Calculated properties

When the band of the rock of CH3 bonded to Si (mixed with the antisymmetric Si-C stretch of CH3 bonded to Si; motion of the slab's own bonds; the 3rd highest in wavenumber of 3 such; 3 modes per cell) at the reacting site after the step O-H* + SiMe3Cl → O-SiMe3* + HCl on amorphous SiO2 surface model (OH coverage = 4.1 nm⁻²) (1.5 nm² surface cell) is calculated with rev-vdW-DF2 (remark: not checked against measurements; one small patch, and a learned potential made the glass; the product may have lower forms; less sure, as it couples to atoms that were held), the infrared intensity (per cell, field normal to the surface) is 33 km/mol.
We ran r²SCAN+rVV10 on the band of the rock of SiH3 bonded to Ge (4 modes per cell) at the reacting site after the step Si2H6(g) → SiH3* + SiH3* (at neighbouring atoms of two dimers in one row (bare Ge and bare Ge)) on otherwise H-passivated Si(001)-(2×1) surface (2.4 nm² surface cell) (remark: not checked against measurements; this method's intensities are noisy on Si and Ge, and weak ones by twofold or more; the product may have lower forms) and found that its infrared intensity (per cell, field normal to the surface) is 2.0 km/mol.
When the band of the twist of SiH2 bonded to I and N (mixed with the bend of NH bonded to two Si; skeletal bend at SiH2 bonded to I and N; one mode per cell) at the reacting site after the step N-H* + SiH2I2 → N-SiH2I* + HI on β-Si3N4(0001) with 6.0 NH2 and 6.0 NH per nm² (1.5 nm² cell) is calculated with PBEsol (remark: not checked against measurements; the product may have lower forms), the infrared intensity (per cell, field normal to the surface) is 58 km/mol.